Simulation summary

[r2SCAN+rVV10] amorphous Ge22Sb22Se56 (remark: a learned potential made the glass; this method failed its lab check; its conductivities tend to be low): κ_AF at 100 K = 0.146 W/m-K, κ_AF at 150 K = 0.155 W/m-K, κ_AF at 200 K = 0.159 W/m-K, κ_AF at 250 K = 0.160 W/m-K, κ_AF at 400 K = 0.163 W/m-K, κ_AF at 500 K = 0.163 W/m-K
[r2SCAN+rVV10] amorphous Sb49Te29Se22 (remark: a learned potential made the glass; this method failed its lab check; its conductivities tend to be low): κ_AF at 600 K = 0.171 W/m-K
[r2SCAN+rVV10] amorphous 22.7In2O3–41.7SnO2–35.6ZnO (mol%) (remark: a learned potential made the glass; this method failed its lab check; its conductivities tend to be low): κ_AF at 600 K = 0.897 W/m-K
[r2SCAN+rVV10] amorphous Hf54Si24Sr11Zr11 oxide (remark: a learned potential made the glass; this method failed its lab check; its conductivities tend to be low): κ_AF at 100 K = 0.357 W/m-K, κ_AF at 150 K = 0.479 W/m-K, κ_AF at 200 K = 0.569 W/m-K, κ_AF at 250 K = 0.634 W/m-K, κ_AF at 400 K = 0.743 W/m-K, κ_AF at 500 K = 0.778 W/m-K
[r2SCAN+rVV10] amorphous Si74H26 (ρ = 2.272 g/cm³) (remark: a learned potential made the glass; this method failed its lab check; its conductivities tend to be low): κ_AF at 600 K = 0.651 W/m-K
[r2SCAN+rVV10] amorphous Ge27Se73 (remark: a learned potential made the glass; this method failed its lab check; its conductivities tend to be low): κ_AF at 100 K = 0.122 W/m-K, κ_AF at 150 K = 0.132 W/m-K, κ_AF at 200 K = 0.136 W/m-K, κ_AF at 250 K = 0.139 W/m-K, κ_AF at 400 K = 0.142 W/m-K, κ_AF at 500 K = 0.142 W/m-K
[r2SCAN+rVV10] amorphous 63.6Ga2O3–23.4In2O3–13.1ZnO (mol%) (remark: a learned potential made the glass; this method failed its lab check; its conductivities tend to be low): κ_AF at 100 K = 0.455 W/m-K, κ_AF at 150 K = 0.596 W/m-K, κ_AF at 200 K = 0.689 W/m-K, κ_AF at 250 K = 0.754 W/m-K, κ_AF at 400 K = 0.855 W/m-K, κ_AF at 500 K = 0.886 W/m-K
[r2SCAN+rVV10] amorphous 37.9In2O3–62.1ZnO (mol%) (remark: a learned potential made the glass; this method failed its lab check; its conductivities tend to be low): κ_AF at 600 K = 0.878 W/m-K
[r2SCAN+rVV10] amorphous 60.1ZnO–23.1In2O3–16.8Ga2O3 (mol%) (remark: a learned potential made the glass; this method failed its lab check; its conductivities tend to be low): κ_AF at 600 K = 0.871 W/m-K
[r2SCAN+rVV10] amorphous As27Ge19Te40Se14 (remark: a learned potential made the glass; this method failed its lab check; its conductivities tend to be low): κ_AF at 100 K = 0.123 W/m-K, κ_AF at 150 K = 0.128 W/m-K, κ_AF at 200 K = 0.130 W/m-K, κ_AF at 250 K = 0.131 W/m-K, κ_AF at 400 K = 0.133 W/m-K, κ_AF at 500 K = 0.133 W/m-K
[r2SCAN+rVV10] amorphous Si27Se73 (remark: a learned potential made the glass; this method failed its lab check; its conductivities tend to be low): κ_AF at 100 K = 0.109 W/m-K, κ_AF at 150 K = 0.120 W/m-K, κ_AF at 200 K = 0.127 W/m-K, κ_AF at 250 K = 0.132 W/m-K, κ_AF at 400 K = 0.139 W/m-K, κ_AF at 500 K = 0.140 W/m-K
[r2SCAN+rVV10] amorphous 62.3TiO2–28.4HfO2–9.3Ta2O5 (mol%) (remark: a learned potential made the glass; this method failed its lab check; its conductivities tend to be low): κ_AF at 600 K = 1.11 W/m-K
[r2SCAN+rVV10] amorphous 25.8La2O3–50.3SiO2–23.9ZrO2 (mol%) (remark: a learned potential made the glass; this method failed its lab check; its conductivities tend to be low): κ_AF at 600 K = 0.759 W/m-K
[r2SCAN+rVV10] amorphous 27.3Ga2O3–24.2In2O3–48.5ZnO (mol%) (remark: a learned potential made the glass; this method failed its lab check; its conductivities tend to be low): κ_AF at 100 K = 0.448 W/m-K, κ_AF at 150 K = 0.581 W/m-K, κ_AF at 200 K = 0.669 W/m-K, κ_AF at 250 K = 0.729 W/m-K, κ_AF at 400 K = 0.820 W/m-K, κ_AF at 500 K = 0.847 W/m-K
[r2SCAN+rVV10] amorphous Sb49Ge19S32 (remark: a learned potential made the glass; this method failed its lab check; its conductivities tend to be low): κ_AF at 100 K = 0.146 W/m-K, κ_AF at 150 K = 0.155 W/m-K, κ_AF at 200 K = 0.159 W/m-K, κ_AF at 250 K = 0.161 W/m-K, κ_AF at 400 K = 0.163 W/m-K, κ_AF at 500 K = 0.164 W/m-K
[r2SCAN+rVV10] amorphous As28Sb6Te52Se14 (remark: a learned potential made the glass; this method failed its lab check; its conductivities tend to be low): κ_AF at 100 K = 0.128 W/m-K, κ_AF at 150 K = 0.132 W/m-K, κ_AF at 200 K = 0.134 W/m-K, κ_AF at 250 K = 0.134 W/m-K, κ_AF at 400 K = 0.135 W/m-K, κ_AF at 500 K = 0.136 W/m-K
[r2SCAN+rVV10] amorphous Ta56Nb30Bi14 oxide (remark: a learned potential made the glass; this method failed its lab check; its conductivities tend to be low): κ_AF at 100 K = 0.325 W/m-K, κ_AF at 150 K = 0.439 W/m-K, κ_AF at 200 K = 0.522 W/m-K, κ_AF at 250 K = 0.584 W/m-K, κ_AF at 400 K = 0.691 W/m-K, κ_AF at 500 K = 0.727 W/m-K
[r2SCAN+rVV10] amorphous Ge31Si9Te43S17 (remark: a learned potential made the glass; this method failed its lab check; its conductivities tend to be low): κ_AF at 100 K = 0.128 W/m-K, κ_AF at 150 K = 0.135 W/m-K, κ_AF at 200 K = 0.137 W/m-K, κ_AF at 250 K = 0.139 W/m-K, κ_AF at 400 K = 0.140 W/m-K, κ_AF at 500 K = 0.141 W/m-K
[r2SCAN+rVV10] amorphous 69.9SnO2–9.3In2O3–10.9SiO2–9.8WO3 (mol%) (remark: a learned potential made the glass; this method failed its lab check; its conductivities tend to be low): κ_AF at 600 K = 0.813 W/m-K
[r2SCAN+rVV10] amorphous 48.5HfO2–21.2Ta2O5–30.3BaO (mol%) (remark: a learned potential made the glass; this method failed its lab check; its conductivities tend to be low): κ_AF at 100 K = 0.323 W/m-K, κ_AF at 150 K = 0.419 W/m-K, κ_AF at 200 K = 0.492 W/m-K, κ_AF at 250 K = 0.546 W/m-K, κ_AF at 400 K = 0.636 W/m-K, κ_AF at 500 K = 0.664 W/m-K
[r2SCAN+rVV10] amorphous Zr42Te58 oxide (remark: a learned potential made the glass; this method failed its lab check; its conductivities tend to be low): κ_AF at 600 K = 0.680 W/m-K
[r2SCAN+rVV10] amorphous 46.7In2O3–20Ga2O3–33.3ZnO (mol%) (remark: a learned potential made the glass; this method failed its lab check; its conductivities tend to be low): κ_AF at 600 K = 0.875 W/m-K
[r2SCAN+rVV10] amorphous 80.6ZnO–14.7WO3–4.7Ga2O3 (mol%) (remark: a learned potential made the glass; this method failed its lab check; its conductivities tend to be low): κ_AF at 600 K = 0.753 W/m-K
[r2SCAN+rVV10] amorphous As28S51Se21 (remark: a learned potential made the glass; this method failed its lab check; its conductivities tend to be low): κ_AF at 100 K = 0.132 W/m-K, κ_AF at 150 K = 0.141 W/m-K, κ_AF at 200 K = 0.145 W/m-K, κ_AF at 250 K = 0.147 W/m-K, κ_AF at 400 K = 0.150 W/m-K, κ_AF at 500 K = 0.151 W/m-K
[r2SCAN+rVV10] amorphous Ge16S50Te34 (remark: a learned potential made the glass; this method failed its lab check; its conductivities tend to be low): κ_AF at 100 K = 0.133 W/m-K, κ_AF at 150 K = 0.143 W/m-K, κ_AF at 200 K = 0.148 W/m-K, κ_AF at 250 K = 0.150 W/m-K, κ_AF at 400 K = 0.154 W/m-K, κ_AF at 500 K = 0.155 W/m-K
[r2SCAN+rVV10] amorphous C45N26Si21H8 (ρ = 2.887 g/cm³) (remark: a learned potential made the glass; the alloy has partly unmixed; this method failed its lab check; its conductivities tend to be low): κ_AF at 100 K = 0.474 W/m-K, κ_AF at 150 K = 0.805 W/m-K, κ_AF at 200 K = 1.08 W/m-K, κ_AF at 250 K = 1.30 W/m-K, κ_AF at 400 K = 1.71 W/m-K, κ_AF at 500 K = 1.85 W/m-K
[r2SCAN+rVV10] amorphous B44N41H8C7 at 2.928 g/cm³ (remark: a learned potential made the glass; the glass is under strong stress; this method failed its lab check; its conductivities tend to be low): κ_AF at 600 K = 2.95 W/m-K
[r2SCAN+rVV10] amorphous Al52Ti26Zr13Bi9 oxide (remark: a learned potential made the glass; this method failed its lab check; its conductivities tend to be low): κ_AF at 100 K = 0.440 W/m-K, κ_AF at 150 K = 0.680 W/m-K, κ_AF at 200 K = 0.863 W/m-K, κ_AF at 250 K = 0.997 W/m-K, κ_AF at 400 K = 1.22 W/m-K, κ_AF at 500 K = 1.29 W/m-K
[r2SCAN+rVV10] amorphous 64Al2O3–25P2O5–11B2O3 (mol%) (remark: a learned potential made the glass; this method failed its lab check; its conductivities tend to be low): κ_AF at 100 K = 0.440 W/m-K, κ_AF at 150 K = 0.647 W/m-K, κ_AF at 200 K = 0.803 W/m-K, κ_AF at 250 K = 0.917 W/m-K, κ_AF at 400 K = 1.11 W/m-K, κ_AF at 500 K = 1.18 W/m-K
[r2SCAN+rVV10] amorphous 73.4ZnO–26.6In2O3 (mol%) (remark: a learned potential made the glass; this method failed its lab check; its conductivities tend to be low): κ_AF at 100 K = 0.478 W/m-K, κ_AF at 150 K = 0.613 W/m-K, κ_AF at 200 K = 0.704 W/m-K, κ_AF at 250 K = 0.765 W/m-K, κ_AF at 400 K = 0.854 W/m-K, κ_AF at 500 K = 0.880 W/m-K
[r2SCAN+rVV10] amorphous 34.2In2O3–38.9SnO2–16.1ZnO–10.7GeO2 (mol%) (remark: a learned potential made the glass; this method failed its lab check; its conductivities tend to be low): κ_AF at 600 K = 0.865 W/m-K
[r2SCAN+rVV10] amorphous Ge32Se44S24 (remark: a learned potential made the glass; this method failed its lab check; its conductivities tend to be low): κ_AF at 100 K = 0.137 W/m-K, κ_AF at 150 K = 0.148 W/m-K, κ_AF at 200 K = 0.154 W/m-K, κ_AF at 250 K = 0.157 W/m-K, κ_AF at 400 K = 0.161 W/m-K, κ_AF at 500 K = 0.162 W/m-K